r²SCAN on PBEsol geometries gives amorphous Zr4Al3 (melt-quenched) (remark: a learned potential made the glass) a rough fraction of the site-projected N(E$_{F}$) on Zr sites of 94 % and a rough fraction of the site-projected N(E$_{F}$) on Al sites of 6 %.
r²SCAN on PBEsol geometries predicts that atomic site-swapping disorder in cubic nickel monoaluminide (Pm$\bar{3}$m) (long-range order parameter 0.75, where 1 is ordered and 0 random) has an approximate percentage of the projected density of states at E$_{F}$ on Ni atoms of 92 % and an approximate percentage of the projected density of states at E$_{F}$ on Al atoms of 8 %.
PBEsol gives randomly placed interstitial H atoms in Co (P63/mmc) (12.0 per 100 lattice sites, begun with parallel moments) an approximate percentage of the projected density of states at E$_{F}$ on Co atoms of 100 % and an approximate percentage of the projected density of states at E$_{F}$ on H atoms of 0.0 %.
r²SCAN on PBEsol geometries gives randomly located carbon interstitial defects (C_i) in cubic wolfram (Im$\bar{3}$m) (12.0 per 100 lattice sites) an approximate percentage of the projected density of states at E$_{F}$ on W atoms of 98 % and an approximate percentage of the projected density of states at E$_{F}$ on C atoms of 2 %.
r²SCAN on PBEsol geometries gives randomly located oxygen interstitial defects (O_i) in hexagonal vanadium disilicide (P6$_{2}$22) (3.2 per 100 lattice sites) (remark: the interstitials may not be on their most stable site) an approximate percentage of the projected density of states at E$_{F}$ on V atoms of 93 %, an approximate percentage of the projected density of states at E$_{F}$ on Si atoms of 7 % and an approximate percentage of the projected density of states at E$_{F}$ on O atoms of 1 %.
r²SCAN on PBEsol geometries gives random substitution of ruthenium by aluminum in cubic ruthenium monoaluminide (Pm$\bar{3}$m) (2.8 per 100 lattice sites, or 6% of the Ru sites) an approximate percentage of the projected density of states at E$_{F}$ on Ru atoms of 100 % and an approximate percentage of the projected density of states at E$_{F}$ on Al atoms of 0.0 %.
r²SCAN on PBEsol geometries predicts that a-W$_{72}$Si$_{18}$N$_{10}$ (melt-quenched) (remark: a learned potential made the glass) has a rough fraction of the site-projected N(E$_{F}$) on W sites of 96 %, a rough fraction of the site-projected N(E$_{F}$) on Si sites of 2 % and a rough fraction of the site-projected N(E$_{F}$) on N sites of 2 %.
r²SCAN on PBEsol geometries predicts that randomly located hydrogen interstitial defects (H_i) in cubic elemental rhodium (Fm$\bar{3}$m) (2.9 per 100 lattice sites) has an approximate percentage of the projected density of states at E$_{F}$ on Rh atoms of 100 % and an approximate percentage of the projected density of states at E$_{F}$ on H atoms of 0.0 %.
r²SCAN on PBEsol geometries gives randomly distributed Ti vacancies in orthorhombic titanium disilicide (Fddd) (2.9 per 100 lattice sites, or 9% of the Ti sites) an approximate percentage of the projected density of states at E$_{F}$ on Ti atoms of 79 % and an approximate percentage of the projected density of states at E$_{F}$ on Si atoms of 21 %.
r²SCAN on PBEsol geometries predicts that random substitution of titanium by silicon in orthorhombic titanium monosilicide (Pnma) (3.1 per 100 lattice sites, or 6% of the Ti sites) has an approximate percentage of the projected density of states at E$_{F}$ on Ti atoms of 89 % and an approximate percentage of the projected density of states at E$_{F}$ on Si atoms of 11 %.
r²SCAN on PBEsol geometries gives random substitution of aluminum by nickel in trigonal Al$_{3}$Ni$_{2}$ (P$\bar{3}$m1) (3.0 per 100 lattice sites, or 5% of the Al sites) an approximate percentage of the projected density of states at E$_{F}$ on Al atoms of 12 % and an approximate percentage of the projected density of states at E$_{F}$ on Ni atoms of 88 %.
r²SCAN on PBEsol geometries gives random substitution of nitrogen by carbon in cubic zirconium(III) nitride (Fm$\bar{3}$m) (12.0 per 100 lattice sites, or 24% of the N sites) an approximate percentage of the projected density of states at E$_{F}$ on Zr atoms of 82 %, an approximate percentage of the projected density of states at E$_{F}$ on N atoms of 14 % and an approximate percentage of the projected density of states at E$_{F}$ on C atoms of 4 %.
r²SCAN on PBEsol geometries gives randomly placed Fe vacancies in FeSi2 (P4/mmm) (6.2 per 100 lattice sites, or 19% of the Fe sites) an approximate percentage of the projected density of states at E$_{F}$ on Fe atoms of 85 % and an approximate percentage of the projected density of states at E$_{F}$ on Si atoms of 15 %.
r²SCAN on PBEsol geometries gives randomly distributed Re vacancies in tetragonal AlRe$_{2}$ (I4/mmm) (6.2 per 100 lattice sites, or 9% of the Re sites) an approximate percentage of the projected density of states at E$_{F}$ on Al atoms of 2 % and an approximate percentage of the projected density of states at E$_{F}$ on Re atoms of 98 %.
r²SCAN on PBEsol geometries predicts that randomly placed Mo vacancies in Mo3Al (Pm-3n) (12.0 per 100 lattice sites, or 16% of the Mo sites) has an approximate percentage of the projected density of states at E$_{F}$ on Al atoms of 2 % and an approximate percentage of the projected density of states at E$_{F}$ on Mo atoms of 98 %.
r²SCAN on PBEsol geometries predicts that random substitution of nickel by platinum in orthorhombic nickel monosilicide (Pnma) (3.1 per 100 lattice sites, or 6% of the Ni sites) has an approximate percentage of the projected density of states at E$_{F}$ on Ni atoms of 78 %, an approximate percentage of the projected density of states at E$_{F}$ on Si atoms of 19 % and an approximate percentage of the projected density of states at E$_{F}$ on Pt atoms of 3 %.